HSE run on orthorhombic potassium metatitanate (K₂TiO₃) [Cmcm] (remark: without LO-TO splitting) finished: ω_max(Γ) = 836 cm-1